| Compound | Symmetry | Case | Theory | Remark | Overall reaction energy, normalized per atom removed [eV] |
|---|---|---|---|---|---|
| bulk LaF3 | P-3c1 | etch reaction LaF3(s) + H2O(g) → LaF2(OH)(g) + HF(g) | r2SCAN+rVV10 | - | 5.28 |
| amorphous HfO2 with 6.7 F per nm² | - | reaction Hf* + 4 F* + 3 Al(CH3)3(g) → Hf vacancy + HfF(CH3)3(g) + 3 AlF(CH3)2(g) at a top Hf atom (originally bonded to 5 F and 1 O), 1.19 nm² cell | HSE06-D3(BJ)//r2SCAN+rVV10 | r2SCAN+rVV10 missed its lab check on which materials etch; one patch of a glass that a learned potential made; the surface is metastable, as it has a lower form | 4.72 |
| β-ZrF4(100) decorated with a single ZrF4 unit | - | reaction Zr* + 4 F* + Al(CH3)3(g) → ZrF3(CH3)(g) + AlF(CH3)2(g) at the added Zr atom (originally bonded to 6 F), 1.54 nm² supercell | rev-vdW-DF2//r2SCAN+rVV10 | r2SCAN+rVV10 missed its lab check on which materials etch | 1.57 |
| amorphous-state HfF4 | - | reaction Hf* + 4 F* + 2 HNMe2(g) → Hf vacancy + HfF2(NMe2)2(g) + 2 HF(g) at a top Hf atom (originally bonded to 6 F), 1.39 nm² supercell | ωB97M-V//r2SCAN+rVV10 | r2SCAN+rVV10 missed its lab check on which materials etch; one site of one small amorphous model | 5.30 |
| Mo(110) with an adatom | - | reaction Mo* + 4 CO(g) → Mo(CO)4(g) at the added Mo atom (originally bonded to 4 Mo), 1.75 nm² supercell | rev-vdW-DF2//r2SCAN+rVV10 | not checked against measurements | -2.39 |
| CoCl2(10-14) | - | reaction Co* + 2 Cl* + HI(g) → Co vacancy + CoClI(g) + HCl(g) at a top Co atom (originally bonded to 5 Cl), 1.49 nm² cell | r2SCAN+rVV10 | this method missed its lab check on which materials etch | 2.66 |
| fivefold site of ScF3(100) | - | reaction Sc* + 3 F* + PMe3(g) → Sc vacancy + ScF3(PMe3)(g) at a top Sc atom (originally bonded to 5 F), 1.62 nm² supercell | HSE06-D3(BJ)//r2SCAN+rVV10 | not checked against measurements; the vacancy's form may be peculiar to r2SCAN+rVV10 | 4.44 |
| fivefold site of GaF3(01-12) | - | reaction Ga* + 3 F* + Sn(acac)2(g) → Ga vacancy + GaF2(acac)(g) + SnF(acac)(g) at a top Ga atom (originally bonded to 5 F), 2.01 nm² supercell | RPBE//r2SCAN+rVV10 | r2SCAN+rVV10 missed its lab check on which materials etch | 0.98 |
| uncovered amorphous Al2O3 surface | - | reaction Al* + 3 HCl(g) + NH3(g) → Al vacancy holding 3 H + AlCl3(NH3)(g) at a top Al atom (originally bonded to 3 O), 1.11 nm² supercell | HSE06-D3(BJ)//r2SCAN+rVV10 | not checked against measurements; one patch of a glass that a learned potential made | -3.71 |
| MgCl2 (bulk) | R-3m | etch reaction MgCl2(s) + PMe3(g) → MgCl2(PMe3)(g) | RPBE//r2SCAN+rVV10 | only r2SCAN+rVV10 has a lab check's verdict | 0.64 |
| InF3 (bulk) | R-3c | etch reaction InF3(s) + HBr(g) → InF2Br(g) + HF(g) | r2SCAN+rVV10 | - | 2.78 |
| (100) surface of HfF4 with one extra HfF4 unit | - | reaction Hf* + 4 F* + 2 pyridine(g) → HfF4(py)2(g) (py = pyridine) at the added Hf atom (originally bonded to 6 F), 1.52 nm² supercell | r2SCAN+rVV10 | not checked against measurements | -0.16 |